Rh3Be4 (space group R-3, no. 148) by DFT-r2SCAN → density ρ 8.00 g/cm³, energy above the convex hull of competing phases -8 meV atom⁻¹, crystal binding energy relative to isolated atoms 5.15 eV per atom, DOS at E_F 0.31 per eV per atom
Sb3S4I (space group P2_1/m, no. 11), spin-unpolarized by r²SCAN+rVV10 → density ρ 4.72 g/cm³, crystal binding energy relative to isolated atoms 3.09 eV per atom
Hf5Os2Ir4Sn3 (space group R3m, no. 160) by DFT-PBE → density ρ 14.86 g/cm³, crystal binding energy relative to isolated atoms 6.96 eV per atom
CsAuTe (space group P6_3/mmc, no. 194) by r²SCAN+rVV10 → density ρ 7.09 g/cm³, energy above the convex hull of competing phases 25 meV atom⁻¹, crystal binding energy relative to isolated atoms 3.13 eV per atom, DOS at E_F 0.02 per eV per atom
Cu2MgAl2Te5 (space group Cm) by DFT-r2SCAN → density ρ 4.86 g/cm³, energy above the convex hull of competing phases 66 meV atom⁻¹, crystal binding energy relative to isolated atoms 3.29 eV per atom
Cs4Fe4O9 (space group P-3, no. 147) by r²SCAN+rVV10 → density ρ 4.29 g/cm³, crystal binding energy relative to isolated atoms 4.55 eV per atom
RbLi2P (space group Pmmn, no. 59) by LAK → density ρ 2.35 g/cm³, energy above the convex hull of competing phases -17 meV atom⁻¹
(C2H3N3)2(I2) (space group P-1) by r²SCAN+D4 → density ρ 2.55 g/cm³, energy above the convex hull of competing phases 291 meV atom⁻¹